Computed values

baddeleyite-type hafnia, complex formed by Zr substituting for Hf and Sr substituting for Hf (Zr_Hf–Sr_Hf), charge -1, spin 1/2, about C1 symmetry, nucleus: O with 2 Hf at 2.03 to 2.10 Å, 1 O at 2.09 Å and 1 Sr at 2.37 Å, with the most spin by PBEsol on HSE06 geometries → a_iso(¹⁷O) -35.2 MHz, anisotropic ¹⁷O hyperfine coupling constant b (A∥ = a + 2b) -76.4 MHz, oxygen-17 quadrupole coupling constant (QCC) -7.27 MHz, Voronoi spin population of the atom 0.483 electrons
wurtzite GaN (P63mc), Fe on Ga's site next to interstitial Li, charge 0, spin 2, about Cs symmetry, nucleus: Ga with 4 N at 1.91 to 1.96 Å, 3.15 Å from the atom with the most spin, mean of 2 alike by r²SCAN on HSE06 geometries (remark: the isotropic part lacks core polarization; in a test radical the isotropic part was over 25% off the all-electron value) → isotropic hf interaction constant a of ⁶⁹Ga 12.5 MHz, ⁶⁹Ga anisotropic hyperfine parameter b (A∥ = a + 2b) 1.03 MHz
isolated neutral Hf–Tl diatomic system, lowest electronic state found, spin-unrestricted by scalar-relativistic r²SCAN → net number of unpaired electrons at 1.6 Å 3, net number of unpaired electrons at 2.6 Å 3
formation of Pt(CH2)(CH3)(CO)2 and NH3 from Pt(CH3)2(CO)2 and NH2 via gas-phase abstraction by ωB97M-V//ωB97X-D3(BJ) (remark: this method missed its lab check on activation energies) → activation enthalpy ΔH‡ at 298 K for the doublet pathway from isolated reactants 26.5 kJ mol⁻¹